r2SCAN+rVV10 gives Fd-3m TiW(100) [bcc (100)] on R3m GeTe(11-20) (remark: this method failed a lab check: work of separation) a work of separation of 2.97 J/m². r2SCAN+rVV10 gives a film of rhombohedral Bi₂Te₂Se(0001) on orthorhombic La₃TaO₇(110) a work of separation of 0.33 J/m², a shortest distance across of 2.31 Å and an interface dipole of 0.81 eV. r2SCAN+rVV10 predicts that F-43m BAs(110) on P-3m1 BaMg2Sb2(0001) has a work of separation of 0.48 J/m², a shortest distance across of 2.24 Å and an interface dipole of 1.42 eV. r2SCAN+rVV10 gives a film of tetragonal ZrH₂(101) on monoclinic InGa₃N₄(010) [wurtzite (11-20)] (remark: this method failed a lab check: work of separation) a work of separation of 1.94 J/m². r2SCAN+rVV10 gives a film of β-WP₂(111) on orthorhombic Sb₂S₃(100) (remark: this method failed a lab check: work of separation) a work of separation of 0.94 J/m². r2SCAN+rVV10 gives a film of chalcopyrite CuBS₂(101) on orthorhombic MgTi₂O₅(110) a work of separation of 0.71 J/m², a shortest distance across of 1.94 Å and an interface dipole of 0.70 eV. r2SCAN+rVV10 gives R-3m Pt3Te4(0001) on Pnma YF3(101) (remark: this method failed a lab check: work of separation) a work of separation of 0.33 J/m². r2SCAN+rVV10 gives a film of B2 VTc(100) on cubic PbSe(100) (remark: this method failed a lab check: work of separation) a work of separation of 2.70 J/m². r2SCAN+rVV10 predicts that a Ta(110) coating on AlF₃(112̄0) (rhombohedral trifluoride type) (remark: this method failed a lab check: a work of adhesion's change between two substrates) has a work of separation of 0.74 J/m², a work of adhesion (at most twice the metal's surface energy) of 0.74 J/m² and a contact angle of 138 degrees. r2SCAN+rVV10 gives a film of cubic Ir(100) on cubic SnF₃(100) (remark: this method failed a lab check: work of separation) a work of separation of 0.55 J/m². r2SCAN+rVV10 predicts that a film of delafossite CuCrO₂(11̄02) on tetragonal PrOCl(001) has a work of separation of 0.44 J/m², a shortest distance across of 2.67 Å and an interface dipole of 0.46 eV. r2SCAN+rVV10 gives a film of cubic InAs(100) on tetragonal LaOF(100) a work of separation of 0.92 J/m², a shortest distance across of 2.15 Å and an interface dipole of 2.07 eV. r2SCAN+rVV10 gives a film of monoclinic MoO₂(100) on ZrSi2-type HfGe₂(001) a work of separation of 1.59 J/m², a shortest distance across of 1.91 Å and a contact potential of -0.03 eV. r2SCAN+rVV10 predicts that a Ga(010) coating on Mo₂C(110) (ζ-Fe2N type) (remark: this method failed its lab check) has a work of separation of 3.49 J/m², a work of adhesion (at most twice the metal's surface energy) of 2.64 J/m² and a contact angle of 0 degrees. r2SCAN+rVV10 predicts that a film of trigonal La₂O₃(0001) on hexagonal SrAgP(0001) has a work of separation of 0.70 J/m², a shortest distance across of 2.45 Å and an interface dipole of 0.79 eV. r2SCAN+rVV10 predicts that a film of orthorhombic Y₄C₅(010) on hexagonal WS₂(0001) (remark: this method failed a lab check: work of separation) has a work of separation of 0.82 J/m².